Computed values

When a fully strained (unrelaxed in-plane) epitaxial W layer on Au(111) (1 ML) is calculated with r2SCAN+rVV10, the Φ is 5.77 eV, the minimum first-layer–substrate Au distance is 2.79 angstrom, the atoms-in-molecules (AIM) charge per atom of the first layer is 0.33 e, the abs(ms) per atom in the topmost layer, Hirshfeld partitioning is 0.00 μ_B and the top-layer d-band center, εd − EF is 0.02 eV.
When the reaction O-H* + HfCp(NMe2)3 → O-Hf(C5H5)(NMe2)2* + HNMe2 (HfCp(NMe2)3 = (cyclopentadienyl)tris(dimethylamido)hafnium) at a full inhibitor layer of butanoic acid (bound by nPrCOOH + OH* → C4H7O2* + H2O; 3.4 per nm²) on a-SiO2 (4.1 OH/nm²) (in-plane cell area 1.45 nm²) is calculated with ωB97M-V//r2SCAN+rVV10 (remark: not checked against measurements; from a constrained structure, not a true saddle; one patch of a glass that a learned potential made; the slab has a lower form), the ΔE‡ relative to the separated reactants is -0.19 eV, the reaction barrier from the adsorbed state is 0.78 eV and the inhibitor-induced shift in transition-state energy (inhibited minus uninhibited surface, each at its best site) is 1.52 eV.
We ran HSE06-D3(BJ)//r2SCAN+rVV10 on the etch step (*C)3Si(OH) + HF(g) + H2O(g) → (*C)2SiF(OH) + *CH + H2O(g) (HF breaking the Si-C back bond, with H2O as the proton's relay) on 4H-SiC(0001), with one OH on each top Si atom (0.98 nm² cell) (remark: on the hexagonally stacked one of this polytype's two terraces) and found that its calculated pre-reaction bandgap of the thin slab with surface states is 3.38 eV, its vacuum-aligned HOMO level of the starting slab is -6.29 eV, its E_LUMO (slab, before reaction, vs. vacuum) is -2.91 eV, its calculated thin-slab E_gap incl. surface states after reaction and desorption of any volatile product is 3.34 eV, its top of the slab's occupied states relative to vacuum at the end of the step, with any evolved gas removed is -6.52 eV and its E_LUMO − E_vac of the slab (after the step, any gaseous product desorbed) is -3.18 eV.
When a C atom (bonded to H, 2 C and Ga; one of 3 alike) of gaseous triisopropylgallium (Ga(iPr)3) (free molecule) is calculated with RPBE ΔSCF on r2SCAN+rVV10 geometries (remark: its lab check passed, but lacked some of these elements), the C 1s binding energy (referenced to the vacuum level, calibrated to one measured line) is 289.40 eV and the ΔEB(C 1s) relative to C bound to 4 H in CH4(g) is -1.44 eV.
We ran r2SCAN+rVV10 on the reaction O-H* + O-GaMe2* → (O)2GaMe* + CH4 (later ligand exchange; following O-H* + GaMe3 → O-GaMe2* + CH4; the grafted Ga is bonded to one O and one OH of the surface) on hydroxylated wurtzite ZnO(0001), OH_br density = 5.6 nm⁻² (br = bridging) (in-plane supercell area 1.08 nm²) (remark: may be largely strain; the polar slab has an unscreened field) and found that its Ga-O bond length of the newly formed bond in the product is 1.87 angstrom.
We ran scalar-relativistic r2SCAN on an isolated pair of neutral Al and Ba atoms (lowest electronic state found) and found that its E(HOMO) at a distance of 2 Å is -2.62 eV, its E(HOMO) at a distance of 2.2 Å is -2.40 eV, its E(HOMO) at a distance of 2.4 Å is -2.82 eV and its E(HOMO) at a distance of 2.6 Å is -2.99 eV.
When an ordered monolayer of the thiol C12H10S (R-SH → RS* + ½ H2, R = biphenyl-4-yl) on bare (111)-oriented platinum surface (areal density 5 nm⁻², 2-molecule supercell) is calculated with r2SCAN+rVV10 on rev-vdW-DF2 geometries (remark: not checked against measurements), the energy of reaction per attached molecule starting from the unfunctionalised substrate and the gas (negative if downhill) is -1.91 eV and the bare-surface work function Φ0 is 5.84 eV.
When the reaction Cl(g) → Cl(surface) on clean TiN(100) surface after uptake of 11.2 Cl atoms/nm² (0.71 nm² slab cell) is calculated with rev-vdW-DF2//r2SCAN+rVV10 (remark: not checked against measurements; a rebuilt layer, which a real surface needn't reach), the integral reaction energy at this coverage, averaged from zero coverage is -3.20 eV.
We ran LAK on r2SCAN geometries on InAs (space group F-43m) doped with 2.8×10²⁰ cm⁻³ S occupying 1.56% of the As sublattice (neutral dopants in a periodic supercell, lattice constants fixed at the undoped r2SCAN+rVV10 values, without SOC) (remark: not checked against measurements) and found that its zone-folding-corrected Fermi velocity ratio vF(doped)/vF(undoped band) is 0.96, its spectral weight retained by the unfolded band at EF is 94 %, its S character of the band at the Fermi surface is 2.6 % and its pre-doping band weight on the replaced atom at EF is 0.6 %.
When Ag at the Σ9 (111)/(-1-15)[1-10] asymmetric tilt grain boundary in fcc Cu (one solute atom per 1.00 nm²) is calculated with r2SCAN (remark: only its sign was checked against measurements), the Rice-Wang embrittlement energy per solute atom, signed negative for embrittlers and positive for cohesion enhancers, solute not redistributed after cleavage is -0.15 eV and the change in ideal work of separation per area, solute remaining where cleavage leaves it is -0.02 J m-2.
We ran r2SCAN on V_N near the interface of coherently strained Al0.25Ga0.75N on GaN(0001) (6.0 Å inside Al0.25Ga0.75N, measured from interface 1 with the Ga-polar (0001) face of GaN, bonded to 1 Al and 3 Ga) (remark: one site in one model; shallow levels aren't counted) and found that its stable charge state at the VBM of GaN is 3 e and its stable charge state at the CBM of GaN is 1 e.
We ran PBEsol on r2SCAN geometries on the model's 24 Ti atoms bonded to five N and one O in the electrode in a stack of monoclinic HfO2(010) between TiN(001) electrodes with 3.7 more O per nm² (remark: atoms' shifts narrowly missed their lab check; one small model of the interface) and found that its average Ti 2p core-level shift in the initial-state approximation, relative to the mean binding energy inside the electrode is 0.67 eV, its lowest initial-state Ti 2p chemical shift referenced to the mean peak position inside the electrode is 0.53 eV and its maximum initial-state ΔEB(Ti 2p) relative to the mean EB inside the electrode is 0.87 eV.
When orthorhombic LaNiGa2 in Cmmm, No. 65 (r2SCAN-optimized geometry with lattice parameters a < c < b) is calculated with r2SCAN+SOC, the areal ballistic conductance for transport normal to the (001) plane is 0.656 ×10¹⁵ S/m², the areal ballistic conductance for transport normal to the (100) plane is 0.591 ×10¹⁵ S/m², the areal ballistic conductance for transport normal to the (010) plane is 0.231 ×10¹⁵ S/m², the areal ballistic conductance for transport normal to the (110) plane is 0.579 ×10¹⁵ S/m², the areal ballistic conductance for transport normal to the (101) plane is 0.645 ×10¹⁵ S/m² and the areal ballistic conductance for transport normal to the (011) plane is 0.642 ×10¹⁵ S/m².
When CH3O on F-precovered Ir(111) (13.6 F/nm²) (slab cell with a surface area of 1.03 nm²) is calculated with rev-vdW-DF2 (remark: this method missed its lab check on clean surfaces), the E_form (ref. CH4(g), H2O(g), H2(g)) is 0.79 eV and the weakening of adsorption relative to the clean surface (positive if weaker) is -0.34 eV.
We ran PBE0-D3(BJ) on the gas-phase reaction [Ca(OtBu)2]2 → 2 Ca(OtBu)2 (remark: not checked against measurements) and found that its heat of dissociation at 298 K is 259.2 kJ/mol and its entropy of reaction, ΔS_rxn (T = 298 K, P = 1 bar) is 239 J/(mol K).
We ran r2SCAN on r2SCAN+rVV10 geometries on one NH3 molecule in borophosphosilicate glass with three B and two P to 14 Si (modelled as Si28B6P4O75) (at one cell's bottleneck, in a ring of 8 Si, 1 B, 2 P and 11 O atoms, centred 2.25 Å from the nearest atom of the undisturbed glass, closest contact H to O 2.10 Å) (remark: not checked against measurements; the glass is a bond-switching model; the barrier is only a lower bound for its path; a lower path may be missing) and found that its permeation barrier (highest point on the lowest-barrier path through the glass, relative to the free gas) is 0.33 eV and its migration energy Em (deepest site to the peak of the lowest-barrier path across the glass) is 1.55 eV.
We ran r2SCAN on B trapped at a vacancy of Cu in CuAl2 in I4/mcm (B next to 2 Cu and 8 Al) and found that its Bader charge on B is -2.13 e and its V_Bader(B) is 18.1 Å^3.
When Cl at the O position in B1 MgO (charge +1, atom: Mg with 5 O at 1.94 to 2.12 Å and 1 Cl at 2.32 Å, 2.3 Å from the defect) is calculated with PBEsol ΔSCF on r2SCAN geometries (remark: such values missed their lab check, which had only other elements; the frozen core may make Mg's shifts 10 to 20% too large), the Mg 2p core-level binding energy shift from the defect-free crystal is 0.64 eV.
We ran transition-state theory on optB88-vdW//r2SCAN+rVV10 on the reaction Ru(EtCp)2 → C14H17Ru* + H* (by C-H scission; Ru(EtCp)2 = bis(ethylcyclopentadienyl)ruthenium) at a full inhibitor layer of (dimethylamino)trimethylsilane (bound by SiMe3(NMe2) → SiC5H14N* + ½ H2; 2.0 per nm²), less one molecule per cell, on W (110), bare (1.48 nm² supercell, gas pressure 10 Pa) (remark: not checked against measurements; other bonds change too; with estimated vibrations) and found that its log10 of the net rate per site in s⁻¹ at 150 °C, ignoring competing reactions is 4.2, its log10 of the net rate per site in s⁻¹ at 250 °C, ignoring competing reactions is 4.1 and its log10 of the net rate per site in s⁻¹ at 350 °C, ignoring competing reactions is 4.1.
We ran ωB97M-V//r2SCAN+rVV10 on the reaction O-H* + HfCp(NMe2)3 → O-Hf(C5H5)(NMe2)2* + HNMe2 (HfCp(NMe2)3 = (cyclopentadienyl)tris(dimethylamido)hafnium) on (0001) surface of β-Si3N4 with 6.0 OH and 6.0 NH groups per square nanometre (in-plane cell area 1.50 nm²) (remark: not checked against measurements; the gaseous product is hardly bound there; the slab has a lower form) and found that its ΔE_rxn (separated reactants → adsorbed products) is -1.70 eV.
We ran PBEsol ΔSCF on r2SCAN+rVV10 geometries on a Cl atom (bonded to Si, and to Ru of the surface; one of 2 alike) of intact adsorbed SiCl4 on clean (110) surface of RuAl (adsorbed at an areal density of 1.00/nm²) (remark: its lab check passed, but had no case like this; at best metastable, as a reacted form is lower) and found that its BE(Cl 2p3/2) relative to the Fermi edge with single-line experimental calibration is 200.60 eV.
We ran HSE06 on substitutional Nb on the Se site in freestanding 2H-WSe2 monolayer (remark: such sites, shapes and spins missed their lab check) and found that its net magnetic moment from spin at q = +1 is 0.0 μ_B, its Nb–W bond length to the nearest neighbor (q = +1) is 2.60 angstrom, its Bader charge on Nb (q = +1) is 0.89 e, its net magnetic moment from spin at q = 0 is 1 μ_B, its Nb–W bond length to the nearest neighbor (q = 0) is 2.63 angstrom and its Bader charge on Nb (q = 0) is 0.83 e.
When SiICH2CHCH2 adsorbed on the Co/Si termination of CoSi2(110) is calculated with RPBE//rev-vdW-DF2 (remark: the same calculation in rev-vdW-DF2 missed its lab check; the surface itself rearranges), the ΔE_form (ref. CH4(g), SiH4(g), HI(g), H2(g)) is 1.94 eV.
When an ordered monolayer of the phosphonic acid C8H19O3P (R-PO(OH)2 → RPO3* + H2, R = octyl) on bare (110)-oriented molybdenum surface (areal density 4.77 nm⁻², 1-molecule supercell) is calculated with rev-vdW-DF2 (remark: this kind of calculation missed its lab check; such changes were mostly too negative), the coating-induced work function change is -1.32 eV.
When an O vacancy near the interface of SiO2 on 4H-SiC(11-20) (3.1 Å into the amorphous SiO2 from interface 1, at a site bonded to 2 Si, Fermi level at the VBM of 4H-SiC, against O2 molecules) is calculated with HISS (remark: one site in one model; not checked against measurements), the formation energy of the defect with charge q = 0 is 5.46 eV.
When an isolated Ti⁰–Mo⁰ atom pair (energetically most favorable electronic state identified) is calculated with scalar-relativistic r2SCAN, the E(HOMO) at a distance of 0.6 Å is -3.21 eV, the E(HOMO) at a distance of 0.7 Å is -3.01 eV, the E(HOMO) at a distance of 0.8 Å is -3.28 eV, the E(HOMO) at a distance of 0.9 Å is -4.50 eV, the E(HOMO) at a distance of 1 Å is -5.70 eV and the E(HOMO) at a distance of 1.1 Å is -4.62 eV.
We ran r2SCAN+rVV10 on a shorted capacitor of tetragonal (P4mm) PbTiO3 (001) between Pt(001) electrodes (17 cation planes thick, ending in PbO, fcc Pt strained to fit the film, single domain, with Ba in place of all the outermost cations at its top interface, polarized toward the top interface, planes counted from the interface that the polarization points away from) (remark: not checked against measurements) and found that its average cation Bader charge in cation layer 7 is 1.43 e, its average cation Bader charge in cation layer 8 is 2.30 e, its average cation Bader charge in cation layer 9 is 1.43 e, its average cation Bader charge in cation layer 10 is 2.30 e, its average cation Bader charge in cation layer 11 is 1.43 e and its average cation Bader charge in cation layer 12 is 2.30 e.
We ran r2SCAN on substitutional P in cubic Ta in Im-3m, No. 229 (remark: not checked against measurements) and found that its defect formation energy relative to the lowest-energy P site is 0.00 eV.
We ran LDA on Ge-substituted Pca2₁ Hf0.5Zr0.5O2, 6.25% of cation sites (zero stress, single Hf15Zr15Ge2O64 SQS, homogeneous polarization switching via the tetragonal phase) (remark: not checked against measurements) and found that its switching barrier Eb is 32.1 meV per formula unit, its ΔE(reversed − initial), same dopant site occupancy is 9.2 meV per formula unit and its ferroelectric polarization Ps along c, half of the total reversal 2P_s is 49.1 μC/cm2.
We ran LAK on r2SCAN geometries on an O atom (bonded to 1 In, 1 Ga and 1 Zn; 3.97 Å from the defect) at interstitial H (charge -1; as a hydroxyl; nearest metals Zn at 2.5 Å, In at 2.7 Å, Zn at 2.7 Å, Ga at 3.0 Å and Zn at 3.2 Å) in amorphous InGaZnO4 with a low mass density of 5.24 g cm⁻³ (remark: such values missed their lab check; a learned potential made the glass; metals trap two of the electrons, and in HSE06 such forms are almost never as stable as charge +1; includes a lasting rearrangement of the glass; the sign means little, as η is near 1) and found that its ¹⁷O quadrupolar coupling constant C_Q is -4.04 MHz.
We ran r2SCAN-D4//ωB97X-D3(BJ) on the gas-phase ion-pair formation e⁻ + SiMe2(SH) → SiMe2⁺ + SH⁻ + e⁻ (remark: not checked against measurements) and found that its thermodynamic threshold (T = 0 K) is 8.41 eV.
We ran BEEF-vdW on rescaled rev-vdW-DF2 geometries on subsurface H interstitial in Rh(110) (1.6 H/nm², most stable site at a depth of 2.15–4.3 Å) (remark: the same calculation in rev-vdW-DF2 missed its lab check on pure metals) and found that its dissociative absorption energy of gaseous H2 per H atom (negative for exothermic uptake) is 0.48 eV and its E_rel with respect to H_ads is 0.69 eV.